Simulation summary

[DFT (PBEsol)] Zr3ZnIn2 in P4/mmm: E_f = -0.35 eV per atom
[SCAN] rubidium lead bromide (RbPbBr3) in R-3c (remark: doubtful: it includes the strain energy of another functional's geometry): E_f = -1.50 eV per atom
[DFT (PBEsol)] Hg2Pt2Ga in Immm: E_f = -0.23 eV per atom
[RPA@r2SCAN] CsNbS2 in P-6m2: E_f = -1.35 eV per atom
[PET-OMat-S (machine-learned potential)] Zr5Cu2In in I4/mmm: E_f = -0.18 eV per atom
[r2SCAN meta-GGA] Fe3Se in Cmcm: E_f = 0.10 eV per atom
[DFT (PBEsol)] CaYLi2Sn2 in P-3m1: E_f = -0.65 eV per atom
[WC] Ca3HfTiO7 in I4mm (remark: doubtful: it includes the strain energy of another functional's geometry): E_f = -3.20 eV per atom
[MS-PBEl] In4NP2Sb in P3m1, P3m1 order with 10% unlike pairs (remark: doubtful: it includes the strain energy of another functional's geometry): E_f = 0.09 eV per atom
[RPA@r2SCAN] Ti3NbN in Pm-3m: E_f = -0.72 eV per atom
[SevenNet-l3i5 (machine-learned potential)] CuScTe2 in I-42d: E_f = -0.63 eV per atom
[OFR2] PtCu2Al3 in P4/mmm: E_f = -0.45 eV per atom